First-principles data

SnTiSr$_2$O$_6$ [I4/m] by rigid-ion Morse (force field) (remark: doubtful: the cell and its end members may not have kept one structure) → ΔH$_{mix}$ relative to SrTiO$_3$ (I4/mcm) and SrSnO$_3$ (I4/mcm) -0.933 meV/atom